Pb4Te3Se (No. 221)
functional: PET-OMat-S (machine-learned potential)
remark: doubtful: the cell and its end members may not have kept one structure
energy of mixing ΔE_mix (reference states: PbSe and PbTe, both in space group Fm-3m): 17.77 meV per atom